Simulation summary

At the r2SCAN+rVV10 on rev-vdW-DF2 geometries level, an ordered monolayer of the phosphonic acid C2H7O3P (R-PO(OH)2 → RPO3H* + H*, R = ethyl, H* on a surface anion) on pristine m-ZrO₂(1̄11) (remark: not checked against measurements; a small difference, which magnifies errors; at one density or more, a proton has passed between the heads, so the equation gives their average form; at one density or more, protons moved, so the layer isn't quite the equation's product) shows a differential reaction energy per molecule from 2.25 to 4.51 molecules/nm² (negative = favorable) of -2.1 eV. According to RPBE//r2SCAN+rVV10, an inhibitor layer of butylsilane (bound by SiH3(nBu) → SiC4H11* + ½ H2) on bare W(110) surface (1.48 nm² surface unit cell) (remark: r2SCAN+rVV10 missed its lab check on layers' densities and losses; a denser layer of further products may form) has a reaction energy per additional molecule on increasing the coverage from 4 to 4.7 nm⁻² of 0.27 eV. According to rev-vdW-DF2, an ordered monolayer of the phosphonic acid C11H25O3P (R-PO(OH)2 → RPO3H* + ½ H2, R = undecyl) on pristine Cu(100) (remark: not checked against measurements; a small difference, which magnifies errors; at one density or more, a proton has passed between the heads, so the equation gives their average form) has a differential reaction energy per molecule from 4.51 to 5.26 molecules/nm² (negative = favorable) of -2.3 eV. According to BEEF-vdW on rev-vdW-DF2 geometries, an ordered monolayer of the alcohol C18H38O (R-OH → RO* + H*, R = octadecyl, H* on a surface anion) on pristine m-WO₃(001) (remark: not checked against measurements; a small difference, which magnifies errors; at one density or more, protons moved, so the layer isn't quite the equation's product) has a differential reaction energy per molecule from 1.84 to 3.69 molecules/nm² (negative = favorable) of -2.1 eV. At the rev-vdW-DF2//r2SCAN+rVV10 level, an inhibitor layer of isopropanol (bound by iPrOH → C3H7O* + ½ H2) on bare Ru(0001) surface (1.57 nm² surface unit cell) (remark: r2SCAN+rVV10 missed its lab check on layers' densities and losses) shows a reaction energy per additional molecule on increasing the coverage from 0 to 0.6 nm⁻² of -1.09 eV, a reaction energy per additional molecule on increasing the coverage from 0.6 to 1.3 nm⁻² of -1.06 eV, a reaction energy per additional molecule on increasing the coverage from 1.3 to 1.9 nm⁻² of -1.00 eV, a reaction energy per additional molecule on increasing the coverage from 1.9 to 2.5 nm⁻² of -1.02 eV, a reaction energy per additional molecule on increasing the coverage from 2.5 to 3.2 nm⁻² of -0.84 eV and a reaction energy per additional molecule on increasing the coverage from 3.2 to 3.8 nm⁻² of -0.65 eV. According to r2SCAN+rVV10, an inhibitor layer of benzoic acid (bound by PhCOOH + NH2* → C7H5O2* + NH3) on a-Si₃N₄ slab terminated by NH₂ (4.3 nm⁻²) and NH (4.3 nm⁻²) (1.16 nm² surface unit cell) (remark: this method missed its lab check on layers' densities and losses; one patch of a glass that a learned potential made; the slab has a lower form) has a reaction energy per additional molecule on increasing the coverage from 0 to 0.9 nm⁻² of -0.93 eV, a reaction energy per additional molecule on increasing the coverage from 0.9 to 1.7 nm⁻² of -0.81 eV, a reaction energy per additional molecule on increasing the coverage from 1.7 to 2.6 nm⁻² of -0.79 eV, a reaction energy per additional molecule on increasing the coverage from 2.6 to 3.4 nm⁻² of -0.86 eV and a reaction energy per additional molecule on increasing the coverage from 3.4 to 4.3 nm⁻² of -0.59 eV. At the ωB97M-V//r2SCAN+rVV10 level, an inhibitor layer of dichlorodimethylsilane (bound by SiMe2Cl2 + H* → SiC2H6Cl* + HCl) on methylated amorphous SiO2 (a model of SiOCH), with 2.8 Si-CH3 and 1.4 OH per nm² (1.45 nm² cell) (remark: r2SCAN+rVV10 missed its lab check on layers' densities and losses; another form might fill its gaps; one patch of a glass that a learned potential made; the slab may have a lower form; this layer may not form) shows a reaction energy per additional molecule on increasing the coverage from 0 to 0.7 nm⁻² of -0.48 eV and a reaction energy per additional molecule on increasing the coverage from 0.7 to 1.4 nm⁻² of 0.65 eV. According to rev-vdW-DF2//r2SCAN+rVV10, an inhibitor layer of 3-hexyne (bound by hexyne + H* → C6H11*) on amorphous TiO₂ film surface with an areal OH density of 4.1/nm² (1.46 nm² surface unit cell) (remark: r2SCAN+rVV10 missed its lab check on layers' densities and losses; one patch of a glass that a learned potential made; sensitive to the site) has a reaction energy per additional molecule on increasing the coverage from 0 to 0.7 nm⁻² of -1.87 eV, a reaction energy per additional molecule on increasing the coverage from 0.7 to 1.4 nm⁻² of -1.63 eV, a reaction energy per additional molecule on increasing the coverage from 1.4 to 2 nm⁻² of -1.67 eV, a reaction energy per additional molecule on increasing the coverage from 2 to 2.7 nm⁻² of -1.50 eV and a reaction energy per additional molecule on increasing the coverage from 2.7 to 3.4 nm⁻² of -1.14 eV. According to rev-vdW-DF2, an ordered monolayer of the amine C4H11N (R-NH2 → RNH2*, R = butyl) on pristine Co(0001) (remark: not checked against measurements; a small difference, which magnifies errors) has a differential reaction energy per molecule from 3.81 to 4.76 molecules/nm² (negative = favorable) of -0.9 eV and a differential reaction energy per molecule from 4.76 to 5.44 molecules/nm² (negative = favorable) of -0.4 eV. According to BEEF-vdW on rev-vdW-DF2 geometries, an ordered monolayer of the phosphonic acid C11H25O4P (R-PO(OH)2 → RPO3H* + H*, R = 11-hydroxyundecyl, H* on a surface anion) on bare monoclinic HfO2(001) (remark: not checked against measurements; a small difference, which magnifies errors; at one density or more, includes a rearrangement of the surface; at one density or more, protons moved, so the layer isn't quite the equation's product) has a differential reaction energy per molecule from 2.53 to 3.79 molecules/nm² (negative = favorable) of -3.0 eV. At the optB88-vdW on rev-vdW-DF2 geometries level, an ordered monolayer of the thiol C11H24OS (R-SH → RS* + H*, R = 11-hydroxyundecyl, H* on a surface anion) on bare α-Al2O3(0001) (remark: not checked against measurements; a small difference, which magnifies errors) shows a differential reaction energy per molecule from 2.56 to 3.41 molecules/nm² (negative = favorable) of -3.0 eV and a differential reaction energy per molecule from 3.41 to 5.11 molecules/nm² (negative = favorable) of -2.8 eV. At the BEEF-vdW on rev-vdW-DF2 geometries level, an ordered monolayer of the thiol C18H38S (R-SH → RS* + ½ H2, R = octadecyl) on pristine Rh(111) (remark: not checked against measurements; a small difference, which magnifies errors) shows a differential reaction energy per molecule from 4.02 to 4.60 molecules/nm² (negative = favorable) of -2.8 eV and a differential reaction energy per molecule from 4.60 to 5.36 molecules/nm² (negative = favorable) of -3.1 eV. According to optB88-vdW on rev-vdW-DF2 geometries, an ordered monolayer of the carboxylic acid C7H6O2 (R-COOH → RCOO* + ½ H2, R = phenyl) on uncoated TiN(100) substrate (remark: not checked against measurements; a small difference, which magnifies errors) has a differential reaction energy per molecule from 3.20 to 3.74 molecules/nm² (negative = favorable) of -3.2 eV and a differential reaction energy per molecule from 3.74 to 4.48 molecules/nm² (negative = favorable) of -3.2 eV. At the r2SCAN+rVV10 level, an inhibitor layer of CF3COOH (bound by CF3COOH → C2OF3* + O* + ½ H2) on bare Mo(110) surface (1.54 nm² surface unit cell) (remark: this method missed its lab check on layers' densities and losses; the first product reacted further) shows a reaction energy per additional molecule on increasing the coverage from 3.9 to 4.6 nm⁻² of -1.32 eV. At the r2SCAN+rVV10 level, an inhibitor layer of butylphosphonic acid (bound by BuPO3H2 + OH* → PC4H10O3* + H2O) on Cu native-oxide surrogate, Cu₂O(100) with 5.6 bridging OH per square nanometer (1.43 nm² surface unit cell) (remark: this method missed its lab check on layers' densities and losses) shows a reaction energy per additional molecule on increasing the coverage from 4.2 to 4.9 nm⁻² of -0.33 eV and a reaction energy per additional molecule on increasing the coverage from 4.9 to 5.6 nm⁻² of -1.27 eV. At the HSE06-D3(BJ)//r2SCAN+rVV10 level, an inhibitor layer of 3-hexyne (bound by hexyne + H* → C6H11*) on Si(100)-(2×1) with H-Si-Si-H surface dimers (one H per dimer atom) (1.18 nm² surface unit cell) (remark: r2SCAN+rVV10 missed its lab check on layers' densities and losses; this layer may not form) shows a reaction energy per additional molecule on increasing the coverage from 0 to 0.8 nm⁻² of -2.25 eV, a reaction energy per additional molecule on increasing the coverage from 0.8 to 1.7 nm⁻² of -2.37 eV, a reaction energy per additional molecule on increasing the coverage from 1.7 to 2.5 nm⁻² of -2.33 eV, a reaction energy per additional molecule on increasing the coverage from 2.5 to 3.4 nm⁻² of -1.92 eV and a reaction energy per additional molecule on increasing the coverage from 3.4 to 4.2 nm⁻² of -0.46 eV.